Simulation summary

| Crystal | Case | Functional | Remark | ⁶⁹Ga quadrupolar coupling constant C<sub>Q</sub> [MHz] | ∫(ρ↑ − ρ↓) dV over the atom's Voronoi cell [electrons] |
|---|---|---|---|---|---|
| hexagonal GaN | Ir<sub>i</sub>, charge +2, spin 1/2, about Cs symmetry, nucleus: Ga with 3 N at 1.86 to 2.08 Å and 1 Ir at 2.33 Å, 2.33 Å from the atom with the most spin, mean of 2 alike | r2SCAN on HSE06 geometries | this charge is never the stable one | 60.6 | 0.000 |
| monoclinic Ga<sub>2</sub>O<sub>3</sub> | Au<sub>Ga</sub>, charge -1, spin 1/2, on the Ga site with 6 O at a mean 2.00 Å, about C1 symmetry, nucleus: Ga with 6 O at 1.94 to 2.10 Å, 3.16 Å from the atom with the most spin | DD-PBE0 on HSE06 geometries | - | 14.0 | -0.001 |